Simulation summary

| formula | case | functional | remark | onset of the O K-edge absorption (where the cross-section reaches 0.25 Mb) [eV] | centroid of the O K-edge absorption (over 528 to 548 eV) [eV] | peak energy of the O K-edge absorption (1st of 2 peaks) [eV] | peak energy of the O K-edge absorption (2nd of 2 peaks) [eV] |
|---|---|---|---|---|---|---|---|
| amorphous InGaZnO₄ (a-InGaZnO₄) | O atom (of a hydroxyl; neighbours Zn at 2.04 Å (which has 4 O), Zn at 2.09 Å (5 O), In at 2.15 Å (6 O); H at 0.987 Å; 0.99 Å from the defect) at interstitial H (charge +1; as a hydroxyl; nearest metals Zn at 2.4 Å, Zn at 2.5 Å, Zn at 2.6 Å, In at 2.7 Å and Zn at 2.9 Å), convolved with a 1 eV broadening function, energies calibrated on the observed peak of ZnO | r2SCAN with half a core hole | such values missed their lab check; a learned potential made the glass; includes a lasting rearrangement of the glass | 533.80 | 540.16 | 536.9 | 539.5 |